## Si0.82Zr0.18Ox glass
r2SCAN with HSE06's shift results
remark: a learned potential made the glass
theoretical Tauc gap: 6.05 eV
refractive index at 633 nm: 1.563

## silicon magnesium oxynitride glass (Si0.73Mg0.27O0.611N0.746)
r2SCAN with HSE06's shift results
remark: a learned potential made the glass
theoretical Tauc gap: 4.93 eV
refractive index at 633 nm: 1.822

## amorphous Ge28Se53S19
DFT-r2SCAN results
remark: a learned potential made the glass
static dielectric constant: 7.14

## La0.53Ta0.27Al0.15Hf0.05O1.8 glass
r2SCAN with HSE06's shift results
remark: a learned potential made the glass
theoretical Tauc gap: 5.23 eV
refractive index at 633 nm: 1.993

## Si0.47Hf0.32Y0.21O1.9 glass
r2SCAN+rVV10 results
remark: a learned potential made the glass
density: 5.186 g/cm³
Young's modulus: 92.0 GPa
mean coordination of the cations: 5.22
mean bond length: 1.993 Å
formation energy: -3.38 eV/atom

## La0.48Hf0.35Ti0.17O1.76 glass
r2SCAN+rVV10 results
remark: a learned potential made the glass
density: 6.840 g/cm³
Young's modulus: 91.4 GPa
mean coordination of the cations: 6.35
mean bond length: 2.285 Å
formation energy: -3.69 eV/atom

## amorphous aluminum boron sodium strontium oxide (B/(Al+B+Na+Sr) = 0.28, Na/(Al+B+Na+Sr) = 0.14, Sr/(Al+B+Na+Sr) = 0.05)
r2SCAN+rVV10 results
remark: a learned potential made the glass
density: 2.680 g/cm³
Young's modulus: 77.4 GPa
mean coordination of the cations: 4.25
mean bond length: 1.891 Å
formation energy: -2.93 eV/atom

## amorphous Al94Nb6 oxide
r2SCAN with HSE06's shift results
remark: a learned potential made the glass
theoretical Tauc gap: 4.44 eV
refractive index at 633 nm: 1.718

## amorphous As26Ge20Se54
r2SCAN+rVV10 results
remark: a learned potential made the glass
density: 4.294 g/cm³
Young's modulus: 18.0 GPa
mean coordination: 2.67
mean bond length: 2.415 Å
formation energy: -0.107 eV/atom

## amorphous In60Ge28Sn12 oxide
DFT-r2SCAN results
remark: a learned potential made the glass
static dielectric constant: 14.0

## amorphous zinc gallium hafnium oxide (Ga/(Zn+Ga+Hf) = 0.38, Hf/(Zn+Ga+Hf) = 0.09)
DFT-r2SCAN results
remark: a learned potential made the glass
static dielectric constant: 13.0

## amorphous Si52La25Zr23 oxide
r2SCAN with HSE06's shift results
remark: a learned potential made the glass
theoretical Tauc gap: 5.89 eV
refractive index at 633 nm: 1.797

## amorphous Ta38Hf32Zr30 oxide
r2SCAN with HSE06's shift results
remark: a learned potential made the glass
theoretical Tauc gap: 4.80 eV
refractive index at 633 nm: 2.151

## amorphous tantalum aluminum zirconium oxide (Al/(Ta+Al+Zr) = 0.16, Zr/(Ta+Al+Zr) = 0.16)
r2SCAN with HSE06's shift results
remark: a learned potential made the glass
theoretical Tauc gap: 4.68 eV
refractive index at 633 nm: 2.082

## zirconium hafnium oxynitride glass (Zr0.71Hf0.29O1.063N0.624)
r2SCAN+rVV10 results
remark: a learned potential made the glass
density: 6.674 g/cm³
Young's modulus: 147 GPa
mean coordination of the cations: 5.99
mean bond length: 2.141 Å
formation energy: -2.88 eV/atom

## Co0.68Ta0.2W0.12 glass
DFT-r2SCAN results
remark: a learned potential made the glass
density: 12.81 g/cm³
mean coordination: 12.5
mean bond length: 2.633 Å
formation energy: 0.107 eV/atom

## amorphous Ta71Ti17Ge12 oxide
DFT-r2SCAN results
remark: a learned potential made the glass
static dielectric constant: 16.5

## zirconium aluminum oxynitride glass (Zr0.89Al0.11O1.615N0.22)
r2SCAN with HSE06's shift results
remark: a learned potential made the glass
theoretical Tauc gap: 3.98 eV
refractive index at 633 nm: 2.261

## Se0.75Ge0.11Sb0.09Si0.05 glass
DFT-r2SCAN results
remark: a learned potential made the glass
static dielectric constant: 9.20

## aluminum hafnium oxynitride glass (Al0.54Hf0.46O1.603N0.084)
DFT-r2SCAN results
remark: a learned potential made the glass
static dielectric constant: 13.5

## Co0.37Fe0.3P0.22Nb0.11 glass
DFT-r2SCAN results
remark: a learned potential made the glass
density: 7.682 g/cm³
mean coordination: 12.0
mean bond length: 2.568 Å
formation energy: -0.207 eV/atom

## amorphous Si64H36 at 1.989 g/cm³
r2SCAN with HSE06's shift results
remark: a learned potential made the glass; this method failed a lab check: refractive index
refractive index at 633 nm: 3.306

## Co0.78Si0.11Zr0.11 glass
DFT-r2SCAN results
remark: a learned potential made the glass
density: 8.078 g/cm³
mean coordination: 12.5
mean bond length: 2.588 Å
formation energy: -0.0919 eV/atom

## Si0.65Sr0.35O1.65 glass
DFT-r2SCAN results
remark: a learned potential made the glass
static dielectric constant: 7.43

## silicon calcium oxynitride glass (Si0.68Ca0.32O0.609N0.714)
r2SCAN with HSE06's shift results
remark: a learned potential made the glass
theoretical Tauc gap: 5.04 eV
refractive index at 633 nm: 1.844

## Zr0.82Sr0.18O1.82 glass
DFT-r2SCAN results
remark: a learned potential made the glass
static dielectric constant: 22.1

## Fe0.57Co0.21Ta0.12Cr0.1 glass
DFT-r2SCAN results
remark: a learned potential made the glass
density: 9.370 g/cm³
mean coordination: 12.8
mean bond length: 2.635 Å
formation energy: 0.148 eV/atom

## Si0.82Na0.12Ca0.06O1.76 glass
r2SCAN with HSE06's shift results
remark: a learned potential made the glass
theoretical Tauc gap: 6.84 eV
refractive index at 633 nm: 1.494

## amorphous Ge44Se44Te12
r2SCAN+rVV10 results
remark: a learned potential made the glass
density: 4.803 g/cm³
Young's modulus: 24.6 GPa
mean coordination: 2.87
mean bond length: 2.503 Å
formation energy: -0.110 eV/atom

## amorphous Fe40Co36B24
DFT-r2SCAN results
remark: a learned potential made the glass
density: 7.706 g/cm³
mean coordination: 12.0
mean bond length: 2.415 Å
formation energy: -0.00247 eV/atom

## silicon oxynitride glass (SiO1.286N0.476)
DFT-r2SCAN results
remark: a learned potential made the glass
static dielectric constant: 4.94

## amorphous Hf84Mg16 oxynitride with 21% N
r2SCAN+rVV10 results
remark: a learned potential made the glass
density: 8.946 g/cm³
Young's modulus: 149 GPa
mean coordination of the cations: 5.87
mean bond length: 2.105 Å
formation energy: -3.18 eV/atom